We ran DFT-HSE06 on the H interstitial near the SiO2/Si(001) interface (model 2) (7.3 Å into the Si from interface 1, bonded to 2 Si at charge +1, bonded to 1 Si at charge -1) (remark: one site in one model; a metastable level; this method missed its lab check) and found that its trap energy ET − EV for the +1/0 transition, referenced to the Si valence band is 0.95 eV, its separation of the Si conduction-band bottom from the +1/0 charge-state transition level, E_CBM − ε is 0.17 eV, its (+1/0) charge transition level above the a-SiO2 VBM is 4.70 eV and its energy from the +1/0 transition level up to the amorphous SiO2 CBM is 2.77 eV.